Computed values

formula; space group; case; theory; remark; result
amorphous In-Ga-Zn-O (In:Ga:Zn = 1:3:6); -; "O atom (neighbours Zn at 1.91 Å (which has 4 O), Zn at 1.94 Å (4 O), In at 2.14 Å (5 O), In at 2.37 Å (4 O); 3.3 Å from the defect) at an O vacancy holding one H (charge -1; as H on metal; the missing O was bonded to 3 In and 1 Zn; nearest metals In at 2.1 Å, Zn at 2.3 Å, In at 2.4 Å, In at 2.4 Å and In at 3.1 Å)"; r2SCAN; "such values missed their lab check; a learned potential made the glass; it may ionize in a larger cell; metals trap two of the electrons, and in HSE06 such forms are almost never as stable as charge +1"; "C_Q (e²qQ/h) of ¹⁷O 1.60 MHz; quadrupolar asymmetry parameter ηQ 0.77"
the gas-phase ligand exchange IrCl(CO)3 + SiH(CH3)3 → IrH(CO)3 + SiCl(CH3)3; -; -; transition-state theory with Eckart tunneling on r²SCAN-D4//ωB97X-D3(BJ); not checked against measurements; "log10 of the high-pressure-limit rate constant (cm³ molecule⁻¹ s⁻¹) at 100 °C -19.7; log10 of the high-pressure-limit rate constant (cm³ molecule⁻¹ s⁻¹) at 200 °C -18.9; log10 of the high-pressure-limit rate constant (cm³ molecule⁻¹ s⁻¹) at 300 °C -18.3; log10 of the high-pressure-limit rate constant (cm³ molecule⁻¹ s⁻¹) at 400 °C -17.9"
amorphous In-Zn oxide (In:Zn = 5:1); -; O atom (neighbours In at 2.01 Å (which has 5 O), In at 2.02 Å (5 O), In at 2.11 Å (6 O)), defect-free, quenched sample 7, rearranged to a lower form, 1 eV broadening, energy scale calibrated to ZnO's measured peak; LAK with a full core hole on r²SCAN geometries; "such values missed their lab check; a learned potential made the glass"; "rising-edge energy at 0.25 Mb in the O K-edge absorption spectrum 531.55 eV; E_centroid (O K-edge XAS, 528–548 eV) 538.21 eV; 1st peak energy in O K-XANES (of 4 peaks) 533.2 eV; position of the 2nd of 4 oxygen K-edge absorption peaks 534.9 eV; energy of the 3rd of 4 peaks in the O K-edge XAS spectrum 539.2 eV; photon energy of the 4th of 4 absorption maxima at the oxygen K edge 546.8 eV"
amorphous In-Ga-O with In:Ga = 1:1; -; "O atom (neighbours In at 2.08 Å (which has 5 O), In at 2.10 Å (6 O), In at 2.13 Å (5 O); 2.38 Å from the defect) at an O vacancy (charge +2; the missing O was bonded to 3 In and 1 Ga; nearest metals In at 2.1 Å, Ga at 2.2 Å, In at 2.3 Å, In at 2.6 Å and Ga at 3.4 Å)"; HSE06 on r²SCAN geometries; "such values missed their lab check; a learned potential made the glass"; "C_Q (e²qQ/h) of ¹⁷O 3.33 MHz; quadrupolar asymmetry parameter ηQ 0.35"
monoclinic HfO₂(001) after fluorination, with 7.6 F atoms/nm² in bridge sites; -; "F atom (in C5HF6O2; bonded to C; F-C 1.33 Å; one of 3 alike) of reacted hexafluoroacetylacetone (enol) (split into C5HF6O2 (on Hf) and H (on O)), coverage 0.95 × 10¹⁴ cm⁻²"; HSE06 ΔSCF on r²SCAN+rVV10 geometries; "its lab check passed, but had no case like this; one of several forms of this termination; the surface is metastable, as it has a lower form; other products may be lower"; F 1s BE (vs. E_vac of the adsorbate-free surface, one-point calibration to experiment) 693.87 eV
AlN(101̄0) passivated with one OH group on every outermost Al and one H atom on every outermost N; -; "band of the C-H stretch of CH3 bonded to N (the 3rd highest in wavenumber of 3 such; one mode per cell) at the reacting site after the step O-H* + Hf(NMe2)4 → O-Hf(NMe2)3* + HNMe2, A_cell = 0.9 nm²"; PBEsol; the product may have lower forms; average bond length for the stretching mode 1.115 angstrom
AlP (F-43m) with Cd replacing 3.12% of the Al atoms (7.6×10²⁰ cm⁻³); -; regularly spaced neutral dopants, constrained to the pristine r2SCAN cell, no SO coupling; r2SCAN; the same calculation in HSE06 missed its lab check; "theoretical carrier-induced bandgap shift at matched hole density (undoped host, uniform neutralising background) 0.027 eV; optical effective mass of the undoped host with the same number of holes in a jellium background 0.645 mₑ; bare plasma energy of the undoped host with the same number of holes in jellium 1.27 eV"
Ga3AlP4; P-43m; Li on Al's site, an ordered alloy; DD-RSH-CAM; a charge may not be stable; "(0/+4) thermodynamic transition level above the valence band edge 0.22 eV; (0/+4) thermodynamic transition level below the conduction band edge 2.15 eV"
(2×2) reconstruction of clean GaAs(111)B; -; reaction Si2H6(g) → SiH3* + SiH3* (dissociative adsorption) at two atoms of one trimer (bare As and bare As), lateral cell area of 1.66 nm²; transition-state theory on r²SCAN+rVV10; this method missed its lab check on barriers; "log10 r (r in s⁻¹ per free site), from the gas phase at 1 Torr and 400 °C -9.5; log10 r (r in s⁻¹ per free site), from the gas phase at 1 Torr and 550 °C -7.3; log10 r (r in s⁻¹ per free site), from the gas phase at 1 Torr and 700 °C -5.7; log10 of the surface reaction rate constant in s⁻¹, starting from the adsorbed state, at 400 °C -1.7; log10 of the surface reaction rate constant in s⁻¹, starting from the adsorbed state, at 550 °C 0.9; log10 of the surface reaction rate constant in s⁻¹, starting from the adsorbed state, at 700 °C 2.7"
a-Si₃N₄ (NH₂ areal density = 4.3 nm⁻², NH areal density = 4.3 nm⁻²); -; "etch step (*N)SiF3 + HF(g) → *NH + SiF4(g) (HF breaking the last Si-N back bond; once the site has reacted with 2 HF), Si site with initial Si-F bond lengths of 1.57, 1.58 and 1.59 Å and Si-N of 1.68 Å, cleavage of the 1.68 Å bond, 1.16 nm² surface cell"; HSE06-D3(BJ)//r²SCAN+rVV10; "its edge-sharing tetrahedra may be unusually reactive; one patch of a glass that a learned potential made; one site of one small amorphous model; the reference surface relaxed to a lower form; the surface is metastable, as it has a lower form"; "theoretical gap between the highest occupied and lowest unoccupied levels of the thin slab, surface states included, after the step and loss of any gaseous product 4.64 eV; E_HOMO − E_vac of the slab (after the step, any gaseous product desorbed) -5.45 eV; E_LUMO − E_vac of the slab (after the step, any gaseous product desorbed) -0.80 eV"
diffusion of the Cu vacancy along the coincidence interface of Al-terminated θ-CuAl2(001) with N-terminated WC-type TaN(0001); -; coincidence-site match of 3:15 surface cells, θ = 15°, TaN strain 0.1%, -3.7%; PBEsol; "the same calculation in r2SCAN missed its lab check; an idealized interface; may depend on the cell's width"; "migration barrier along [010] 0.96 eV; migration barrier along [1̄00] 0.96 eV; migration barrier along the easiest direction, referenced to bulk 0.18 eV; migration barrier in the easiest direction minus the bulk's, plus the segregation energy -0.49 eV"
the reaction Al(C2H5)3* → Al(C2H5)2* + C2H5* on Al-terminated Al3Ta(110) precovered with 5.0 C2H5 per nm²; -; 1.4 nm² cell; r²SCAN+rVV10//rev-vdW-DF2; "the same calculation in rev-vdW-DF2 missed its lab check on clean surfaces' barriers; the layer rearranges into a higher form than its reference, and a lower one may exist; no saddle, and the path may rise further"; maximum energy along the proposed reaction path, relative to the gas-phase reactant 0.99 eV
a free-standing (100) film of 8 cation layers cut from tetragonal (P42/nmc) Hf0.5Zr0.5O2; -; indexed on a 3.6 × 3.6 × 5.2 Å cell, Hf and Zr in alternate planes, with 3 HF taken up on each face per 37 Å² cell; one-shot HSE06 on r²SCAN+rVV10 orbitals and geometries; "not checked against measurements; the bare film is only metastable; it may have no barrier to the lower form; sensitive to the arrangement of H; only metastable"; shift in bulk-based ionization potential from the bare-slab value (averaged over both surfaces) 0.41 eV
intermediate 2 of the NH₂O⁻-induced Si-Si bond cleavage of SiH(SiH₃)(OH)-SiH₃, a cluster model of silicon, in water; -; "3 further explicit waters, etchant at 1 mol/L, associative path; at this point: with the bond broken and a new group on the center"; B3LYP-D4/C-PCM; -; Si-Si bond distance (bond to the leaving group) 4.250 angstrom
rock salt AlN with Ca on 16.7% of the cation sites and Sn on 16.7% of the cation sites; -; stress-free, one quasi-random Al32Ca8Sn8N48 cell; LDA; not checked against measurements; lattice constant a 4.271 angstrom
4H-SiC; P63mc; Ga on Si's site next to interstitial H, 4H polytype, charge -1, spin 1/2, on the quasi-cubic site of Si, about Cs symmetry, nucleus: Si with 4 C at 1.85 to 1.90 Å, 3.9 Å from the atom with the most spin, mean of 2 alike; HSE06; "this charge is never the stable one; the isotropic part lacks core polarization"; "²⁹Si Fermi contact term -32.8 MHz; b(²⁹Si) (A∥ = a + 2b) -4.03 MHz"
amorphous Ga-Zn-O with Ga:Zn = 5:1; -; O atom (bonded to 3 Ga and 1 Zn at 1.84 to 2.14 Å), quenched sample no. 7, free of defects; LAK on r²SCAN geometries; "such values missed their lab check; a learned potential made the glass"; C_Q (e²qQ/h) of ¹⁷O 2.86 MHz
elementary step Ru(acac)2(CO)₂(ads) → Ru(acac)(CO)₂(ads) + acac(ads) on CH₃-precovered Ru(0001) (5.0 CH₃/nm²); -; 1.59 nm² cell, acac: acetylacetonate; harmonic transition-state theory on r²SCAN+rVV10//rev-vdW-DF2; "the same calculation in rev-vdW-DF2 missed its lab check on clean surfaces' barriers; may be too fast, as any rise to the separated fragments isn't counted"; "log10 of the rate constant of the forward reaction in s⁻¹ at 200 °C -2.5; log10 of the rate constant of the forward reaction in s⁻¹ at 300 °C 0.4; log10 of the rate constant of the forward reaction in s⁻¹ at 400 °C 2.4"
the reaction Si3H8* → SiH3SiH2SiH2* + H* on Si-terminated CoSi2(111) precovered with 4.0 (Cp) per nm²; -; 1.49 nm² cell; RPBE//rev-vdW-DF2; "the layer has a lower arrangement that the search missed; the reactant is unbound in this method, so this means little"; barrier height from the adsorbed reactant to the transition state 2.01 eV
amorphous SiO2 with 4.1 OH per nm²; -; "reaction O-H* + O-Ti(OEt)3* → (O)2Ti(OEt)2* + EtOH (later ligand exchange; following O-H* + Ti(OEt)4 → O-Ti(OEt)3* + EtOH; the grafted Ti is bonded to one O of the surface), 1.45 nm² cell"; r²SCAN+rVV10; "not checked against measurements; may be largely strain; one patch of a glass that a learned potential made"; "ΔE_rxn (to separated products) 1.15 eV; energy change to the adsorbed products, before desorption 0.04 eV; energy of desorption of the volatile reaction product 1.11 eV"
unmodified nickel (111); -; ordered monolayer of the sulfonic acid C8H18O3S (R-SO3H → RSO3* + ½ H2, R = octyl); rev-vdW-DF2; "not checked against measurements; a small difference, which magnifies errors"; "incremental reaction energy per added molecule (3.21 → 3.85 nm⁻², negative if exothermic) -1.3 eV; incremental reaction energy per added molecule (3.85 → 4.81 nm⁻², negative if exothermic) -1.9 eV"
VSi2; P6222; N migration by the interstitial mechanism, in the fastest direction, within the (001) plane, under 1 bar each of NH3 and H2, as if the solution stayed dilute and no compound formed; PBEsol + harmonic transition-state theory on rescaled r²SCAN geometries and vibrations; not checked against measurements; "log₁₀ of the permeability Φ (atoms m⁻¹ s⁻¹) at 100 °C -18.1; log₁₀ of the permeability Φ (atoms m⁻¹ s⁻¹) at 400 °C 0.2; log₁₀ of the permeability Φ (atoms m⁻¹ s⁻¹) at 800 °C 9.0"
GaN; -; (Mn_Ga–Sc_Ga) defect complex, charge +2, spin 1, about Cs symmetry, nucleus: Ga with 4 N at 1.92 to 2.04 Å, 3.18 Å from the atom with the most spin, mean of 2 alike; r²SCAN on HSE06 geometries; -; "CQ(⁶⁹Ga) 30.2 MHz; spin density integrated over the atom's Voronoi cell 0.009 electrons"
free-standing (100) slab of polar orthorhombic (Pca21) ZrO₂ with 3 cation layers; -; c as the polar axis, unpassivated; PBEsol on r²SCAN+rVV10 geometries; "not checked against measurements; it may have no barrier to the lower form; only metastable"; "E_surf (mean of both faces) 1.79 J/m^2; ΔE_tot w.r.t. the bulk P21/c phase 1012.5 meV per cation; vacuum-level difference ΔE_vac between the two sides (absolute value) 0.19 eV"
substitutional Y on the Ru site in amorphous Ru₄₆W₂₈N₂₆; -; avg. over sites; RPBE on r²SCAN geometries; "not checked against measurements; a learned potential made the glass; the glass settled further at some sites; only 1 site gave a value; sites were chosen for an easy hop of the host's atom"; migration barrier into a neighboring Ru vacancy 0.36 eV
zinc-blende BN; -; point defect Si_B, charge 0, spin 1/2, about C3v symmetry, nucleus: N with 4 B at 1.55 to 1.57 Å, 3.94 Å from the atom with the most spin, mean of 3 alike; HSE06; "this charge is never the stable one; the cell is far too small for this state"; "nitrogen-14 hyperfine interaction tensor eigenvalue closest to zero 16.6 MHz; intermediate-magnitude principal value of the ¹⁴N hyperfine tensor 16.6 MHz; largest-magnitude principal value of the ¹⁴N hyperfine tensor 16.7 MHz; core contribution to A_iso(¹⁴N) 0.41 MHz"
gas-phase dissociative ionization e⁻ + SbCl2(OiPr) → SbCl2 + OiPr⁺ (rearranged) + 2 e⁻; -; -; PBE0-D3(BJ)//ωB97X-D3(BJ); not checked against measurements; thermochemical onset at 0 K 8.69 eV
cassiterite (SnO₂); -; (N_O–V_O) defect complex, defect charge +1, Cs symmetry, near-C2v geometry; RPBE at r²SCAN's lattice; -; average distance between the defect N atom and 2 neighboring Sn atoms 1.979 angstrom
Σ = 13 (510)[001] symmetrical tilt grain boundary decorated with silicon in face-centred cubic Cu; -; on Cu sites, solute coverage 1.02 atoms/nm²; LAK + Landauer transport; "the same calculation in r2SCAN missed its lab check on pure metals' clean boundaries; may not be converged"; "additional specific resistance due to the solute 0.055 fΩ m²; resistance-area product 0.170 fΩ m²; average electron reflection coefficient 16.1 %; Landauer conductance per unit cross-sectional area 0.9449 ×10¹⁵ S/m²"
GaP (F-43m) with Si replacing 3.12% of the Ga atoms (7.7×10²⁰ cm⁻³); -; regularly spaced neutral dopants, constrained to the pristine r2SCAN cell, no SO coupling; HSE06 on r²SCAN geometries; not checked against measurements; "band velocity renormalization v/v_undoped at the Fermi surface (corrected for Brillouin-zone folding) 0.96; spectral weight of the unfolded band at the Fermi surface 84 %; site-projected band weight on Si (Fermi surface) 5.1 %; host band weight on the substitution site before doping (at the Fermi surface) 1.9 %"
beta-Ga2O3; C2/m; Pb on Ga's site, octahedral Ga site, charge +1, no free-carrier scattering, averaged over directions; PBEsol (partly with r²SCAN force constants) + T-matrix and Boltzmann transport; "the same calculation in r2SCAN missed its lab check on dopants that give free carriers; the defect's scattering is probably a little low"; "lattice thermal conductivity κL (300 K, 1e17 defects/cm³) 17.0 W m⁻¹ K⁻¹; lattice thermal conductivity κL (300 K, 1e18 defects/cm³) 16.9 W m⁻¹ K⁻¹; lattice thermal conductivity at 300 K for a defect concentration of 1 × 10¹⁹ cm⁻³ 16.2 W m⁻¹ K⁻¹; lattice thermal conductivity κL (300 K, 1e20 defects/cm³) 12.9 W m⁻¹ K⁻¹; lattice thermal conductivity (LTC) with 1 × 10^21 defects/cm^3 at T = 300 K 6.95 W m⁻¹ K⁻¹"
InP; -; point defect Pd_In, μ_tot(q = +1) = 2 μB, μ_tot(q = 0) = 3 μB; DD-r²SCAN + one-dimensional multiphonon theory with HSE06 coupling; "the same atoms are lower as another defect; the spin is unsure; from an extrapolated curve; such values missed their lab check badly, and real capture can be far faster"; direct non-radiative multiphonon capture cross-section for holes at 300 K, defect initially in charge state 0 3.4e-14 cm²